Computed values

Formula  Space group  Case  Method  Remark  Result
Cr-Pd-Sn compound CrPd12Sn3  P4/mmm, No. 123  -  r2SCAN meta-GGA  -  net magnetic moment 0.19 μB/atom
Y4AlS3  I4/mmm  -  DFT (PBEsol)  -  bulk modulus 83 GPa
Pb3SSe2  C2/m, No. 12  C2/m ordering  r2SCAN meta-GGA  -  energy relative to the C2/c order -1.164 meV/atom
Co-Rh compound Co4Rh  I4/m, No. 87  -  vdW-DF-cx  -  net magnetic moment 1.51 μB/atom
SrRh2SiGe  Cm, No. 8  -  vdW-DF-cx  -  density of states within about 0.4 eV of the Fermi level 0.354 states/eV per atom
SrLa2SnO6  R3  -  MACE-MPA-0 (machine-learned potential)  -  formation energy -2.94 eV/atom
Zr-Fe-Cu compound Zr3Fe2Cu  P4/mmm, No. 123  -  SevenNet-l3i5 (machine-learned potential)  -  bulk modulus 131 GPa
MnP-type MoAs  Pnma, No. 62  under uniaxial strain of +1.5% in the [010] direction, other dimensions fixed  r²SCAN+rVV10  -  density of states within about 0.2 eV of the Fermi level 0.537 states/eV per atom; energy relative to the unstrained cell 2.975 meV/atom; uniaxial stress, positive in tension 3.637 GPa
La2C2P4ClF  Pm, No. 6  -  vdW-DF-C09  doubtful: the gap is so narrow that the bands may be crossed or inverted  calculated band gap 0.03 eV
CaGe2O5  P-1  -  HSE06 hybrid DFT  -  calculated band gap 4.64 eV
Cd4ZnHgTe6  P1  -  r2SCAN meta-GGA  -  volume 34.1 Å³/atom
PtF4 (platinum fluoride)  I4_1md, No. 109  -  r2SCAN meta-GGA  doubtful: the cell's symmetry or starting geometry may have kept it from a lower structure  mean electron effective mass 4.89 m_e
Sn2O3H2  R-3, No. 148  -  HSE06+D3  doubtful: two programs disagree under rev-vdW-DF2  calculated band gap 3.90 eV
Nb-Co-Al compound NbCo3Al2  P4/mmm, No. 123  -  WC  -  density of states within about 0.2 eV of the Fermi level 0.520 states/eV per atom
Hf4Pt4TlInSb2  I-4, No. 82  -  r²SCAN+rVV10  doubtful  mean electron effective mass 0.74 m_e
Sn8GePb7  P-4, No. 81  under biaxial strain of -0.8% in the (110) plane  PET-MAD-S 1.6 (machine-learned potential)  -  energy relative to the unstrained cell 1.016 meV/atom; mean in-plane stress, positive in tension -0.547 GPa